{"formula": "intermediate state in Sn-O bond cleavage by H₃PO₄(aq) in SnO₂ modeled as the cluster Sn(OH)₃-OSn(OH)₃", "case": "3 further explicit waters, etchant at 1 mol/L, a path on which the metal first binds the new group; at this point: with the bond whole and a new group other than water on the metal", "xc": "ωB97M-V/SMD//B3LYP-D4", "Sn–O(leaving group) Wiberg bond index": 0.39, "IAO atomic charge at the Sn centre [e]": 1.96, "IAO atomic charge on the departing O atom [e]": -0.85}
{"formula": "first transition state in the aqueous cleavage of the Sn-O bond of Sn(CH3)(OH)2-OSn(OH)2CH3 (a cluster model of a tin-oxo resist) by HF2⁻", "case": "3 further explicit waters, etchant at 1 mol/L, a path on which the metal first binds the new group; at this point: Sn-F forms and H transfer", "xc": "ωB97M-V/SMD//B3LYP-D4", "Sn–O(leaving group) Wiberg bond index": 0.32, "IAO atomic charge on the departing O atom [e]": -0.87}